Calculated properties

According to PBEsol, Nb2MoPt in P4/mmm, #123 has an elastic constant C13 of 189.6 GPa, an elastic constant C33 of 319.6 GPa, an elastic constant C44 of 71.67 GPa, a Drude plasma energy (mean over directions) of 5.434 eV, a Drude plasma energy (in the basal plane) of 5.196 eV and a Drude plasma energy (along c) of 5.880 eV.
At the PBEsol level, Ti2PtNiGe2 in P-4m2, #115 shows an elastic constant C13 of 129.7 GPa, an elastic constant C33 of 245.2 GPa, an elastic constant C44 of 93.99 GPa, a Poisson's ratio (Hill average) of 0.299, a longitudinal speed of sound in a polycrystal of 5.543 km/s and a transverse speed of sound in a polycrystal of 2.968 km/s.
According to PBEsol, Ru2FePd5 in I4/mmm, #139 (remark: not the ground state) has an elastic constant C13 of 188.3 GPa, an elastic constant C33 of 299.8 GPa, an elastic constant C44 of 130.9 GPa, a largest spin moment on one atom of 3.283 μB, a Poisson's ratio (Hill average) of 0.312 and a longitudinal speed of sound in a polycrystal of 5.552 km/s.
At the PBEsol level, Ba2AgP in R-3m, #166 shows an elastic constant C13 of 17.86 GPa, an elastic constant C33 of 31.07 GPa, an elastic constant C44 of 16.30 GPa, a Poisson's ratio (Hill average) of 0.280, a longitudinal speed of sound in a polycrystal of 2.948 km/s and a transverse speed of sound in a polycrystal of 1.629 km/s.
At the HSE06 level, Mn2FeGa in P4/mmm (remark: doubtful: it relaxed to a cell whose proportions differ from the given one's by over 8%) shows an elastic constant C13 of 66.20 GPa, an elastic constant C33 of 139.6 GPa, an elastic constant C44 of 83.34 GPa, a largest spin moment on one atom of 4.162 μB, a Poisson's ratio (Hill average) of 0.212 and a longitudinal speed of sound in a polycrystal of 5.137 km/s.
According to HSE06, Ag3WO3F3 in R3, #146 has an elastic constant C13 of 30.83 GPa, an elastic constant C33 of 49.27 GPa, an elastic constant C44 of 6.51 GPa, a Poisson's ratio (Hill average) of 0.414, a longitudinal speed of sound in a polycrystal of 2.840 km/s and a transverse speed of sound in a polycrystal of 1.090 km/s.
According to PBEsol, RhPt2 in P-3m1 has an elastic constant C13 of 209.4 GPa, an elastic constant C33 of 454.0 GPa, an elastic constant C44 of 101.3 GPa, a Poisson's ratio (Hill average) of 0.342, a longitudinal speed of sound in a polycrystal of 4.781 km/s and a transverse speed of sound in a polycrystal of 2.344 km/s.
According to PBEsol, ordered Mg0.8Zn0.2S in I-4m2, #119 has an elastic constant C13 of 54.10 GPa, an elastic constant C33 of 79.03 GPa, an elastic constant C44 of 29.11 GPa, a Poisson's ratio (Hill average) of 0.351, a longitudinal speed of sound in a polycrystal of 6.024 km/s and a transverse speed of sound in a polycrystal of 2.883 km/s.
According to rVV10, MoVS2Se2 in P3m1, #156 has an elastic constant C13 of 13.86 GPa, an elastic constant C33 of 54.01 GPa, an elastic constant C44 of 11.21 GPa, a largest spin moment on one atom of 0.798 μB and a Poisson's ratio (Hill average) of 0.262.
At the HSE06 level, TiNbMoAl in P4mm, #99 shows an elastic constant C13 of 113.5 GPa, an elastic constant C33 of 237.7 GPa, an elastic constant C44 of 86.07 GPa, a Poisson's ratio (Hill average) of 0.285, a longitudinal speed of sound in a polycrystal of 6.429 km/s and a transverse speed of sound in a polycrystal of 3.523 km/s.
At the PBEsol level, Zr2CN4 in P-3m1 shows an elastic constant C13 of 115.6 GPa, an elastic constant C33 of 319.5 GPa, an elastic constant C44 of 14.95 GPa, a Poisson's ratio (Hill average) of 0.408, a longitudinal speed of sound in a polycrystal of 6.673 km/s and a transverse speed of sound in a polycrystal of 2.627 km/s.
According to rVV10, Sn3S4Se2 in P3m1, #156 has an elastic constant C13 of 17.92 GPa, an elastic constant C33 of 32.78 GPa, an elastic constant C44 of 9.70 GPa and a Poisson's ratio (Hill average) of 0.272.
According to PBEsol, Sr2LaNi in P4mm, #99 has an elastic constant C13 of 13.19 GPa, an elastic constant C33 of 38.13 GPa, an elastic constant C44 of 7.98 GPa, a Drude plasma energy (mean over directions) of 2.639 eV, a Drude plasma energy (in the basal plane) of 2.673 eV and a Drude plasma energy (along c) of 2.568 eV.
According to HSEsol+SOC, Fr2ZnF4 in I4/mmm, #139 has an elastic constant C13 of 18.55 GPa, an elastic constant C33 of 37.94 GPa, an elastic constant C44 of 9.25 GPa, a Poisson's ratio (Hill average) of 0.297, a longitudinal speed of sound in a polycrystal of 2.634 km/s and a transverse speed of sound in a polycrystal of 1.415 km/s.
According to PBEsol, KGaO2 in I-42d, #122 has an elastic constant C13 of 52.61 GPa, an elastic constant C33 of 60.58 GPa, an elastic constant C44 of 38.02 GPa, a Poisson's ratio (Hill average) of 0.312, a longitudinal speed of sound in a polycrystal of 5.162 km/s and a transverse speed of sound in a polycrystal of 2.699 km/s.
At the r2SCAN level, NbS in P-6m2, #187 shows an elastic constant C13 of 123.0 GPa, an elastic constant C33 of 386.7 GPa, an elastic constant C44 of 118.9 GPa, a Poisson's ratio (Hill average) of 0.262, a longitudinal speed of sound in a polycrystal of 7.051 km/s and a transverse speed of sound in a polycrystal of 4.003 km/s.